Relaxed structures from a DFT study of these cases:
- an N vacancy with added F near the interface of Si3N4 on Si(001)
- an N vacancy near the interface of Si3N4 on Si(001)

They can include metastable forms and reference structures, such as a clean host or a free molecule. Learned potentials proposed many of the starting structures, and made any amorphous part.

A periodic cell (FH18N71Si163), relaxed in r2SCAN:
253
Lattice="11.5491 0 0 0 11.5491 0 0.5542 0.4135 28.1478" pbc="T T T"
N 6.883 3.556 0.035
Si 6.572 8.96 0.025
N 11.421 5.064 0.15
N 6.543 10.647 0.083
H 0.184 5.995 0.397
N 4.153 0.234 0.535
N 4.068 3.9 0.475
Si 9.706 0.486 0.767
Si 9.736 8.514 0.945
Si 9.924 4.607 1.006
Si 2.505 3.452 1.156
Si 5.667 3.801 1.23
Si 2.545 11.534 1.204
Si 2.827 7.728 1.318
Si 5.641 11.424 1.377
Si 5.224 7.844 1.534
Si 9.963 2.39 2.208
Si 2.149 5.668 2.348
Si 9.782 6.441 2.386
Si 5.897 5.823 2.509
Si 9.647 10.237 2.47
Si 6.002 1.912 2.574
Si 2.169 9.649 2.551
Si 2.271 1.798 2.706
Si 5.722 9.695 2.908
Si 8.042 2.167 3.724
Si 0.201 6.068 3.701
Si 0.2 2.153 3.78
Si 7.883 6.072 3.773
Si 0.111 9.894 3.757
Si 3.982 5.783 3.893
Si 7.833 9.864 3.934
Si 4.153 1.932 4.052
Si 3.846 9.747 4.201
Si 0.189 4.115 5.104
Si 7.936 4.09 5.11
Si 0.179 7.938 5.14
Si 0.171 0.23 5.19
Si 7.902 0.276 5.224
Si 7.857 7.907 5.238
Si 4.055 3.931 5.298
Si 3.956 7.717 5.314
Si 4.012 0.125 5.49
Si 9.834 4.064 6.513
Si 9.817 7.869 6.548
Si 9.817 0.182 6.599
Si 2.069 4.036 6.56
Si 6.028 4.038 6.558
Si 2.03 7.856 6.614
Si 5.936 7.852 6.598
Si 2.02 0.207 6.686
Si 6.019 0.189 6.683
Si 9.818 2.155 7.913
Si 9.818 5.956 7.931
Si 2.046 2.158 7.985
Si 5.985 2.152 7.977
Si 2.061 5.937 7.958
Si 5.974 5.94 7.955
Si 2.072 9.774 7.978
Si 5.977 9.763 7.979
Si 9.812 9.772 7.952
Si 4.016 2.158 9.293
Si 7.917 2.152 9.315
Si 11.692 2.152 9.347
Si 11.716 5.934 9.335
Si 4.016 5.96 9.286
Si 7.894 5.953 9.311
Si 7.89 9.742 9.341
Si 4.023 9.779 9.31
Si 11.72 9.747 9.355
Si 4.022 0.19 10.597
Si 7.897 0.186 10.604
Si 11.717 0.177 10.628
Si 4.009 4.072 10.682
Si 7.889 4.069 10.712
Si 11.719 4.061 10.741
Si 4.021 7.849 10.702
Si 7.878 7.822 10.742
Si 11.731 7.817 10.748
Si 5.956 0.221 11.924
Si 2.106 0.206 11.957
Si 5.927 4.083 12.045
Si 9.801 11.672 11.972
Si 2.117 4.077 12.093
Si 9.802 4.067 12.095
Si 2.123 7.829 12.123
Si 5.925 7.83 12.105
Si 9.802 7.783 12.113
Si 5.89 2.122 13.316
Si 9.802 2.056 13.277
Si 2.084 9.856 13.328
Si 5.988 9.871 13.285
Si 2.143 2.103 13.354
Si 9.808 9.758 13.361
Si 2.144 5.924 13.6
Si 5.891 5.909 13.563
Si 9.806 5.914 13.597
Si 7.851 2.002 14.549
Si 11.725 2.03 14.601
Si 4.053 10.014 14.575
Si 7.877 9.731 14.688
Si 11.725 9.789 14.717
Si 4.027 2.186 14.783
Si 7.818 5.835 14.93
Si 11.767 5.925 14.988
Si 4.031 5.91 15.11
Si 4.144 8.2 15.962
Si 7.873 11.7 15.954
Si 11.661 11.736 16.032
Si 4.03 0.278 16.123
Si 7.837 3.728 16.092
Si 11.688 3.797 16.107
Si 7.799 7.855 16.159
Si 0.321 7.983 16.237
Si 3.974 3.788 16.57
H 9.65 9.806 17.115
Si 9.713 0.683 17.313
Si 9.764 3.143 17.293
Si 9.781 8.319 17.298
Si 2.018 0.257 17.407
Si 2.396 8.67 17.39
Si 6.036 11.656 17.398
Si 5.922 8.481 17.468
Si 6.135 3.171 17.653
Si 1.781 3.321 17.735
N 6.074 10.083 18.191
N 2.175 10.251 18.237
N 6.277 1.506 18.461
N 1.631 1.663 18.504
N 2.786 7.416 18.552
N 5.657 7.29 18.712
H 6.373 6.569 18.765
N 9.739 3.96 18.894
N 1.275 4.533 18.939
H 11.597 7.269 18.915
H 6.805 10.056 18.912
N 6.554 4.261 18.982
N 3.96 5.026 19.448
Si 4.185 6.76 19.396
N 11.226 9.923 19.447
Si 10.011 11.179 19.44
Si 1.372 7.389 19.554
Si 9.916 8.734 19.596
Si 8.149 4.038 19.692
Si 11.278 4.237 19.752
Si 1.353 10.193 19.791
Si 0.862 1.394 20.117
N 8.833 10.087 20.122
Si 6.378 1.603 20.231
Si 5.252 4.138 20.229
N 10.764 0.837 20.337
Si 2.399 4.924 20.262
H 10.151 1.592 20.631
N 1.72 8.775 20.554
N 4.952 2.509 20.713
N 7.712 2.624 20.664
N 0.486 2.96 20.721
N 1.722 6.377 20.828
H 4.122 9.8 20.836
N 1.791 11.577 20.791
N 9.368 7.762 20.951
H 6.259 8.475 21.045
N 8.324 5.057 21.092
N 10.891 5.101 21.223
N 4.188 7.117 21.17
N 6.089 0.393 21.449
Si 2.637 7.745 21.535
H 6.501 5.589 21.56
Si 8.445 9.196 21.573
N 5.719 4.952 21.686
Si 9.555 6.159 21.652
N 6.742 9.065 21.719
N 3.031 4.455 21.826
N 4.112 10.047 21.825
Si 8.203 3.6 22.02
Si 4.778 1.434 22.107
Si 11.136 3.567 22.051
Si 2.989 11.376 22.144
Si 4.291 5.694 22.226
Si 5.796 10.402 22.229
F 2.315 1.973 22.408
N 9.706 2.789 22.371
H 11.626 8.757 22.467
H 11.052 11.616 22.74
Si 2.247 3.487 22.942
N 11.345 7.979 23.053
N 2.455 8.069 23.125
N 9.028 9.557 23.206
N 0.605 3.428 23.353
N 9.287 6.434 23.395
N 7.944 3.829 23.737
N 8.209 0.942 23.831
N 5.321 1.921 23.752
Si 9.85 8.094 23.818
N 2.247 10.876 23.758
N 10.943 11.572 23.754
Si 9.057 2.43 23.915
N 4.24 5.96 23.934
Si 1.138 7.467 23.948
N 6.091 10.744 23.947
Si 9.27 11.104 24.143
N 1.387 5.839 24.201
H 4.47 7.885 24.249
Si 2.735 9.262 24.306
Si 6.557 0.829 24.382
N 3.034 3.589 24.405
Si 8.391 5.357 24.477
H 0.62 5.322 24.619
N 4.339 8.775 24.72
Si 0.88 11.574 24.691
Si 2.862 5.274 24.835
Si 11.891 2.797 24.893
N 7.045 6.328 24.879
Si 4.433 2.778 25.007
Si 5.521 5.623 25.023
N 10.201 2.521 25.118
N 1.447 8.49 25.318
Si 5.588 9.746 25.272
N 1.3 1.544 25.464
N 10.127 8.414 25.54
N 5.232 4.107 25.756
N 8.836 10.851 25.824
N 11.888 4.081 26.018
N 9.102 4.94 26.014
N 6.564 0.991 26.128
N 11.93 10.766 26.08
Si 11.691 9.09 26.227
N 3.91 1.737 26.279
Si 10.236 3.738 26.299
N 7 8.846 26.276
Si 8.845 9.242 26.336
Si 6.779 7.083 26.447
N 4.747 10.583 26.473
N 2.831 5.351 26.558
N 5.224 6.474 26.587
Si 2.302 1.748 26.908
H 4.028 10.041 26.934
Si 7.994 0.396 26.989
Si 5.026 0.636 26.957
Si 4.472 5.021 27.084
Si 1.41 4.59 27.216
H 10.092 3.265 27.668
Si 8.594 5.125 27.696
N 7.794 6.618 27.707
Si 11.995 11.126 27.767
N 9.005 1.331 27.889
N 2.074 3.187 27.95
H 2.992 8.313 28.035
N 8.859 9.029 28.048
N 11.606 9.314 27.987
N 2.032 11.914 27.961
H 7.773 3.001 28.11
H 8.405 7.35 28.062

A periodic cell (FH18N71Si163, charge +1, net moment 1 μB), relaxed in r2SCAN:
253
Lattice="11.5491 0 0 0 11.5491 0 0.5542 0.4135 28.1478" pbc="T T T"
N 6.864 3.542 0.028
N 11.402 5.046 0.125
Si 6.568 8.952 0.051
N 6.533 10.639 0.089
H 0.163 5.976 0.377
N 4.145 0.218 0.546
N 4.054 3.903 0.475
Si 9.702 0.469 0.784
Si 9.917 4.579 1.003
Si 9.727 8.487 0.963
Si 2.49 3.451 1.159
Si 5.655 3.794 1.231
Si 2.536 11.521 1.222
Si 2.817 7.723 1.322
Si 5.635 11.417 1.393
Si 5.213 7.831 1.544
Si 9.959 2.374 2.216
Si 2.136 5.663 2.349
Si 9.772 6.414 2.385
Si 5.89 5.81 2.514
Si 9.637 10.219 2.477
Si 5.994 1.907 2.579
Si 2.161 9.639 2.563
Si 2.262 1.794 2.708
Si 5.717 9.684 2.917
Si 8.034 2.158 3.728
Si 0.19 6.058 3.703
Si 0.195 2.145 3.787
Si 7.875 6.059 3.777
Si 0.102 9.886 3.764
Si 3.972 5.773 3.893
Si 7.825 9.854 3.943
Si 4.144 1.925 4.055
Si 3.839 9.737 4.209
Si 0.181 4.107 5.108
Si 7.929 4.08 5.114
Si 0.169 7.929 5.141
Si 0.164 0.223 5.195
Si 7.894 0.268 5.227
Si 7.851 7.895 5.241
Si 4.047 3.924 5.3
Si 3.949 7.706 5.316
Si 4.005 0.118 5.493
Si 9.827 4.057 6.515
Si 9.809 0.176 6.601
Si 2.062 4.029 6.561
Si 6.02 4.031 6.559
Si 2.022 7.848 6.614
Si 5.929 7.843 6.599
Si 9.809 7.861 6.551
Si 2.013 0.2 6.688
Si 6.012 0.183 6.684
Si 9.812 2.149 7.914
Si 9.811 5.949 7.932
Si 5.978 2.146 7.977
Si 2.039 2.152 7.984
Si 2.054 5.931 7.957
Si 5.967 5.932 7.956
Si 2.066 9.767 7.976
Si 5.97 9.756 7.977
Si 9.805 9.766 7.952
Si 7.91 2.147 9.314
Si 11.685 2.147 9.346
Si 4.009 2.153 9.292
Si 7.887 5.947 9.309
Si 11.71 5.929 9.334
Si 4.009 5.955 9.284
Si 7.884 9.736 9.34
Si 4.017 9.773 9.307
Si 11.714 9.742 9.352
Si 4.016 0.184 10.593
Si 7.891 0.181 10.601
Si 11.712 0.173 10.625
Si 4.001 4.067 10.678
Si 7.882 4.064 10.71
Si 11.713 4.057 10.739
Si 4.014 7.843 10.698
Si 7.873 7.816 10.739
Si 11.725 7.812 10.744
Si 5.95 0.218 11.919
Si 2.101 0.202 11.953
Si 5.919 4.08 12.039
Si 9.796 11.669 11.967
Si 2.11 4.074 12.09
Si 9.796 4.065 12.091
Si 2.117 7.825 12.117
Si 5.918 7.826 12.099
Si 9.797 7.779 12.107
Si 2.138 2.099 13.348
Si 5.885 2.121 13.309
Si 9.799 2.054 13.27
Si 2.076 9.851 13.322
Si 5.982 9.867 13.277
Si 9.801 9.754 13.353
Si 2.139 5.923 13.594
Si 5.885 5.906 13.555
Si 9.802 5.912 13.592
Si 7.849 2.006 14.538
Si 11.722 2.024 14.594
Si 4.048 10.011 14.566
Si 7.87 9.73 14.677
Si 11.716 9.783 14.711
Si 4.022 2.184 14.776
Si 7.812 5.838 14.92
Si 11.764 5.921 14.983
Si 4.026 5.913 15.102
Si 7.864 11.702 15.937
Si 4.138 8.201 15.959
Si 11.65 11.728 16.024
Si 4.02 0.275 16.113
Si 7.848 3.734 16.081
Si 11.695 3.791 16.1
Si 7.786 7.857 16.148
Si 11.857 7.977 16.234
Si 3.977 3.792 16.557
H 9.634 9.799 17.13
Si 9.699 0.68 17.3
Si 9.773 3.143 17.285
Si 9.764 8.309 17.292
Si 2.383 8.667 17.379
Si 6.028 11.662 17.376
Si 2.007 11.798 17.393
Si 5.917 8.497 17.462
Si 6.141 3.194 17.633
Si 1.79 3.314 17.727
N 6.068 10.099 18.19
N 2.159 10.248 18.24
N 6.27 1.518 18.444
N 1.631 1.647 18.503
N 2.783 7.427 18.555
N 5.664 7.324 18.728
H 6.382 6.605 18.778
N 9.763 3.967 18.89
N 1.297 4.528 18.94
H 11.588 7.252 18.907
H 6.823 10.07 18.887
N 6.581 4.276 18.973
N 3.981 5.056 19.445
Si 4.189 6.793 19.396
N 11.191 9.908 19.438
Si 9.978 11.167 19.419
Si 1.363 7.38 19.541
Si 9.88 8.716 19.592
Si 8.177 4.046 19.679
Si 11.297 4.238 19.751
Si 1.309 10.166 19.764
Si 0.825 1.387 20.083
N 8.804 10.076 20.122
Si 6.409 1.621 20.187
Si 5.291 4.199 20.211
Si 2.422 4.93 20.249
N 10.735 0.831 20.313
H 10.121 1.594 20.578
N 7.746 2.617 20.642
N 1.691 8.77 20.558
N 5.001 2.56 20.714
N 0.496 2.942 20.703
N 1.717 6.368 20.819
H 4.133 10.019 20.788
N 1.728 11.556 20.803
N 9.348 7.753 20.961
H 6.224 8.54 21.023
N 8.345 5.046 21.091
N 10.91 5.082 21.24
N 4.176 7.149 21.175
N 6.09 0.433 21.459
Si 2.607 7.729 21.53
H 6.532 5.624 21.582
Si 8.424 9.19 21.579
N 5.738 4.998 21.68
Si 9.568 6.149 21.663
N 6.709 9.1 21.724
N 3.056 4.468 21.817
N 4.094 10.151 21.802
Si 11.162 3.532 22.042
Si 8.235 3.588 22.009
Si 4.924 1.57 22.119
Si 4.302 5.722 22.224
Si 2.794 11.238 22.159
Si 5.795 10.442 22.261
F 2.621 1.954 22.363
N 9.726 2.771 22.374
H 11.602 8.75 22.466
H 11.032 11.605 22.754
Si 2.31 3.462 22.923
N 11.327 7.971 23.053
N 2.438 8.072 23.12
N 9.005 9.541 23.215
N 0.677 3.283 23.299
N 9.287 6.416 23.404
N 7.95 3.809 23.725
N 8.206 0.934 23.838
N 5.326 1.927 23.775
Si 9.834 8.079 23.828
N 2.197 10.838 23.77
N 10.923 11.544 23.767
Si 9.068 2.417 23.914
N 4.24 5.962 23.934
Si 1.119 7.446 23.936
N 6.08 10.753 23.968
N 1.381 5.811 24.159
H 4.474 7.876 24.24
Si 9.251 11.082 24.156
Si 2.72 9.216 24.346
Si 6.571 0.822 24.42
N 3.047 3.586 24.406
Si 8.39 5.335 24.482
H 0.625 5.3 24.614
N 4.342 8.773 24.702
Si 0.835 11.558 24.725
Si 2.857 5.273 24.827
Si 11.918 2.772 24.88
N 7.047 6.311 24.884
Si 4.426 2.786 25.047
Si 5.517 5.623 25.03
N 10.225 2.509 25.101
N 1.431 8.451 25.327
Si 5.589 9.733 25.291
N 1.304 1.514 25.475
N 10.115 8.401 25.547
N 5.232 4.11 25.769
N 8.82 10.838 25.831
N 11.909 4.081 25.971
N 9.101 4.906 26.015
N 6.56 0.992 26.149
N 11.92 10.733 26.101
Si 11.677 9.058 26.249
N 3.907 1.723 26.288
Si 10.26 3.724 26.288
N 6.991 8.836 26.274
Si 8.832 9.229 26.349
N 2.823 5.355 26.547
Si 6.78 7.074 26.452
N 4.729 10.574 26.472
N 5.217 6.482 26.584
Si 2.296 1.728 26.927
Si 5.021 0.622 26.978
H 4.055 10.017 26.982
Si 7.994 11.935 27.009
Si 4.462 5.033 27.093
Si 1.408 4.581 27.202
H 10.168 3.244 27.659
Si 8.587 5.101 27.697
N 7.801 6.601 27.7
Si 11.989 11.101 27.793
N 9.014 1.325 27.888
N 2.067 3.179 27.939
H 2.991 8.316 28.036
N 11.6 9.283 28.002
N 2.028 11.895 27.971
H 7.758 2.987 28.113
H 8.4 7.33 28.078
N 8.851 9.018 28.057

A periodic cell (FH18N71Si163), relaxed in r2SCAN:
253
Lattice="11.5491 0 0 0 11.5491 0 0.5542 0.4135 28.1478" pbc="T T T"
N 6.849 3.548 0.015
Si 6.582 8.96 0.03
N 11.394 5.031 0.141
N 6.552 10.647 0.094
H 0.128 5.979 0.358
N 4.148 0.235 0.54
N 4.061 3.894 0.51
Si 9.705 0.459 0.743
Si 9.913 4.557 1.018
Si 9.74 8.479 0.952
Si 2.488 3.443 1.171
Si 5.668 3.788 1.249
Si 2.543 11.516 1.214
Si 2.829 7.719 1.319
Si 5.638 11.418 1.38
Si 5.227 7.837 1.534
Si 9.963 2.349 2.209
Si 2.138 5.662 2.348
Si 9.771 6.406 2.386
Si 5.895 5.816 2.515
Si 9.646 10.216 2.462
Si 6.003 1.897 2.582
Si 2.17 9.635 2.56
Si 2.263 1.781 2.712
Si 5.719 9.687 2.91
Si 8.043 2.147 3.728
Si 0.19 6.055 3.701
Si 0.195 2.136 3.786
Si 7.878 6.056 3.78
Si 0.106 9.883 3.756
Si 3.975 5.773 3.891
Si 7.832 9.851 3.93
Si 4.148 1.923 4.053
Si 3.845 9.735 4.207
Si 0.181 4.102 5.103
Si 7.931 4.074 5.111
Si 0.17 7.927 5.137
Si 0.166 0.215 5.194
Si 7.898 0.259 5.225
Si 7.852 7.896 5.238
Si 4.047 3.922 5.297
Si 3.951 7.705 5.315
Si 4.006 0.116 5.491
Si 9.827 4.055 6.512
Si 9.81 7.861 6.548
Si 9.811 0.171 6.601
Si 2.062 4.026 6.558
Si 6.021 4.027 6.556
Si 2.022 7.847 6.611
Si 5.93 7.842 6.597
Si 2.014 0.197 6.686
Si 6.013 0.179 6.681
Si 9.81 2.146 7.911
Si 9.81 5.948 7.929
Si 2.037 2.15 7.982
Si 5.976 2.142 7.974
Si 2.052 5.929 7.954
Si 5.966 5.93 7.952
Si 2.064 9.765 7.976
Si 5.968 9.754 7.976
Si 9.804 9.764 7.952
Si 7.908 2.146 9.311
Si 11.683 2.147 9.343
Si 4.007 2.151 9.29
Si 7.885 5.947 9.306
Si 11.707 5.929 9.331
Si 4.006 5.953 9.28
Si 7.881 9.736 9.339
Si 4.014 9.772 9.307
Si 11.712 9.741 9.353
Si 4.011 0.184 10.594
Si 7.887 0.181 10.6
Si 11.708 0.174 10.623
Si 3.997 4.066 10.676
Si 7.878 4.063 10.706
Si 11.709 4.056 10.736
Si 4.01 7.842 10.697
Si 7.867 7.816 10.736
Si 11.72 7.811 10.744
Si 5.945 0.219 11.918
Si 2.095 0.204 11.953
Si 5.915 4.08 12.036
Si 9.792 11.671 11.966
Si 2.106 4.075 12.088
Si 9.79 4.066 12.086
Si 2.112 7.825 12.117
Si 5.914 7.825 12.098
Si 9.789 7.78 12.106
Si 2.131 2.102 13.35
Si 5.878 2.122 13.307
Si 9.792 2.057 13.269
Si 2.067 9.853 13.321
Si 5.974 9.867 13.276
Si 9.794 9.756 13.351
Si 2.131 5.922 13.594
Si 5.879 5.906 13.554
Si 9.792 5.911 13.587
Si 7.84 2.005 14.536
Si 11.713 2.033 14.595
Si 4.039 10.016 14.563
Si 7.864 9.734 14.677
Si 11.706 9.782 14.71
Si 4.016 2.189 14.777
Si 7.804 5.833 14.921
Si 11.75 5.923 14.977
Si 4.02 5.912 15.1
Si 4.128 8.202 15.949
Si 7.849 11.706 15.941
Si 11.636 11.732 16.015
Si 4.013 0.279 16.111
Si 7.832 3.727 16.083
Si 11.681 3.802 16.103
Si 7.789 7.858 16.142
Si 11.849 7.974 16.232
Si 3.97 3.797 16.561
H 9.628 9.792 17.121
Si 9.689 0.673 17.299
Si 9.757 3.139 17.287
Si 9.761 8.306 17.304
Si 1.992 0.26 17.381
Si 5.914 8.497 17.443
Si 2.374 8.67 17.371
Si 6.015 11.67 17.392
Si 6.13 3.179 17.646
Si 1.779 3.328 17.727
N 6.058 10.094 18.176
N 2.137 10.246 18.2
N 6.249 1.518 18.461
N 1.605 1.671 18.464
N 2.776 7.445 18.557
H 6.362 6.569 18.715
N 5.661 7.305 18.683
N 9.74 3.96 18.889
N 1.29 4.545 18.944
H 11.592 7.257 18.928
H 6.779 10.063 18.907
N 6.569 4.283 18.961
N 3.971 5.072 19.448
Si 4.191 6.803 19.382
N 11.191 9.904 19.438
Si 9.974 11.157 19.423
Si 1.365 7.407 19.568
Si 9.88 8.719 19.608
Si 8.152 4.032 19.689
Si 11.287 4.236 19.741
Si 1.327 10.205 19.762
Si 0.824 1.379 20.079
N 8.797 10.07 20.123
Si 6.324 1.628 20.237
Si 5.272 4.188 20.203
N 10.717 0.84 20.289
Si 2.417 4.961 20.252
H 10.092 1.606 20.513
N 1.687 8.799 20.558
N 4.932 2.583 20.688
N 7.689 2.621 20.658
N 0.463 2.939 20.682
N 1.755 11.583 20.714
N 1.752 6.41 20.841
H 4.013 10.172 20.841
N 9.328 7.75 20.969
N 8.334 5.035 21.098
H 6.185 8.543 21.053
N 10.9 5.082 21.227
N 4.224 7.176 21.155
N 5.974 0.45 21.463
H 6.534 5.624 21.541
Si 2.686 7.831 21.514
Si 8.386 9.198 21.583
N 5.743 4.998 21.663
Si 9.554 6.141 21.656
N 6.67 9.134 21.727
N 3.042 4.492 21.833
N 3.978 10.188 21.865
Si 11.109 3.504 22.009
Si 8.19 3.579 22.021
Si 4.673 1.543 22.107
Si 4.333 5.753 22.213
Si 5.687 10.461 22.246
Si 2.769 11.572 22.262
N 9.682 2.749 22.367
H 11.652 8.626 22.404
F 1.737 1.293 22.785
H 11.035 11.662 22.786
N 11.355 7.895 23.045
Si 2.072 4.076 23.121
N 2.485 8.014 23.127
N 9.016 9.528 23.211
N 0.578 3.382 23.31
N 9.292 6.406 23.401
N 7.948 3.817 23.748
N 8.195 0.929 23.846
N 5.314 1.959 23.761
Si 9.853 8.07 23.81
N 10.92 11.55 23.794
Si 9.056 2.411 23.921
N 4.325 5.971 23.944
Si 1.166 7.374 23.898
N 2.229 10.772 23.861
N 6.047 10.765 23.965
N 1.535 5.682 24.098
Si 9.256 11.084 24.154
H 4.51 7.858 24.282
Si 2.732 9.188 24.341
Si 6.533 0.844 24.384
N 3.002 3.624 24.438
Si 8.422 5.334 24.491
H 0.812 5.238 24.716
Si 0.882 11.534 24.706
N 4.346 8.741 24.754
Si 11.911 2.756 24.87
N 7.094 6.313 24.924
Si 4.389 2.764 25.002
Si 3.035 5.29 24.952
N 10.217 2.525 25.11
Si 5.581 5.609 25.055
N 1.435 8.309 25.33
Si 5.578 9.749 25.283
N 1.262 1.507 25.52
N 10.121 8.386 25.535
N 5.164 4.118 25.773
N 8.834 10.84 25.835
N 11.934 4.114 25.944
N 9.124 4.916 26.038
N 6.553 0.995 26.137
N 11.968 10.672 26.082
Si 11.701 9.002 26.231
N 3.887 1.721 26.278
Si 10.286 3.739 26.289
N 7.009 8.842 26.287
Si 8.853 9.232 26.34
Si 6.813 7.086 26.477
N 4.751 10.569 26.502
N 2.833 5.417 26.636
N 5.261 6.466 26.614
Si 2.283 1.72 26.925
Si 5.016 0.632 26.961
H 4.037 10.027 26.97
Si 7.989 11.944 26.988
Si 4.487 5.042 27.14
Si 1.407 4.579 27.217
H 10.253 3.258 27.666
Si 8.591 5.1 27.71
N 7.822 6.608 27.736
Si 12 11.065 27.759
N 9.008 1.343 27.871
N 2.072 3.18 27.943
H 2.998 8.31 28.036
N 11.617 9.247 27.995
N 2.024 11.888 27.98
H 7.738 2.992 28.085
H 8.434 7.332 28.099
N 8.868 9.023 28.053
